Compound  Case  Method  Remark  Result
amorphous-phase InGaZnO4  O atom (bonded to 2 Ga and 2 Zn; to 3 Ga and 1 Zn without the defect; 1.83 Å from the defect) at an O vacancy (charge +2; the missing O was bonded to 2 Ga and 1 Zn; nearest metals Zn at 1.6 Å, Ga at 2.3 Å, Ga at 2.3 Å, Ga at 2.6 Å and Ga at 3.2 Å)  LAK on r2SCAN geometries  such values missed their lab check; a learned potential made the glass  C_Q (e²qQ/h) of ¹⁷O -0.92 MHz
bare Si(100), with buckled dimers (p(2×2))  reaction Si2H6 → SiH3* + SiH3*, 1.18 nm² cell  rev-vdW-DF2//r2SCAN+rVV10  not checked against measurements  E(adsorbed products) − E(separated reactants) -2.38 eV